Simulation summary

crystal; symmetry; case; method; remark; conduction-band effective mass [m₀]
Cd2Mg3S3Se2; #44; -1.6% biaxial strain in the (010) plane; BEEF-vdW; -; 0.21
Sn5S4Se6; P3m1; -; rev-vdW-DF2; -; 0.33
Sn2HfSSe5; P3m1; -; HSE06; -; 0.39
BeZnTe2; #6; Pm order with 58% unlike pairs; LDA; doubtful; 0.37
UO3; #191; -; PBEsol; doubtful; 1.76
SiSe2; #122; at 6 GPa; HSE06; -; 0.36
MgZrSe2; #194; -; WC; doubtful: the gap is so narrow that the bands may be inverted; 0.59
CO2; R-3c; at 1 GPa; r²SCAN; -; 0.70
COSe; #160; at 4 GPa; HISS; -; 1.06
Rb2CaMgSb2; #115; on the lattice of Rb2CaMgBi2; mBJ; -; 0.24
C10H8N2S2; #14; at 6 GPa; HSE06+D3; -; 0.90
CsPbSiO3F; P-6m2; -; r²SCAN; -; 0.90